Crystal; Symmetry; Functional; Remark; Energy of formation [eV/atom]
Sc₂InGaO₆; Cm, No. 8; r²SCAN; doubtful: it includes the strain energy of another functional's geometry; -2.80